intermetallic Zr₅Co₄Ni in P4/mmm, #123 | r²SCAN | G-modulus: 57 GPa | modulus of elasticity in tension: 149 GPa